DFT results

Ba2SrSn3O9 (P-3m1) was studied in rigid-ion Morse (force field), where its polycrystalline transverse sound velocity equals 3.651 km s⁻¹ and its θD from elastic constants equals 502.5 K. Sn2PbGeSi4O16 (Cm) was studied in MACE-MPA-0 (machine-learned potential), where its polycrystalline transverse sound velocity equals 4.286 km s⁻¹ and its θD from elastic constants equals 655.4 K. Mg4ZnCdO6 (Pm) was studied in DFT (r2SCAN), where its polycrystalline transverse sound velocity equals 4.327 km s⁻¹ and its θD from elastic constants equals 663.4 K. Within SevenNet-0+D3(BJ) (machine-learned potential), Na2Sr6BiSbO12 (R-3) is found to have a polycrystalline transverse sound velocity of 2.983 km s⁻¹ and a θD from elastic constants of 400.5 K.